DFT results

Within DFT-r2SCAN, Pd3Se8 (R-3) is found to have a ΔHf of -0.23 eV atom⁻¹.

La2SbI2 (P-3m1) was studied in rev-vdW-DF2, where its ΔHf equals -1.43 eV atom⁻¹.

LiSrVF6 (P-31c) was studied in DFT-r2SCAN, where its ΔHf equals -3.59 eV atom⁻¹.

SrZn2P2 (P-3m1) was studied in r2SCAN+rVV10, where its ΔHf equals -0.83 eV atom⁻¹.